Compound  Functional  Result
substitutional tin impurity at the amorphous-Ti₀.₅₀Si₀.₅₀-on-Si contact (sample 16, atomic plane 2, Si site 4, first shell of 3 Ti and 3 Si)  a tunnelling model on HSE06 + SOC  log10 of the contact resistivity in Ω cm² -8.85
Σ5(310) boundary in copper containing a roomy-site vacancy and carbon in interstice 2  PET-MAD (a learned potential)  segregation energy per defect -0.0310 eV; boundary energy 1.84 J/m²; excess volume 1.13 Å
P-doped Ir Σ3(111) GB (substitution at the open site, 3-fold cell)  PET-MAD (a learned potential)  segregation energy per defect 0.0864 eV; boundary energy 0.149 J/m²; excess volume 0.680 Å
substitutional As on Si site 2 (4 Ti, 2 Ge and 1 Si neighbors) in the amorphous Ti₀.₅₀(Si,Ge)0.50 contact layer on Si₀.₅Ge₀.₅ (sample 21)  r2SCAN (VASP, relaxed)  segregation energy from the bulk -1.16 eV; shift of the electron barrier -0.00388 eV; volume added by the dopant 3.98 Å³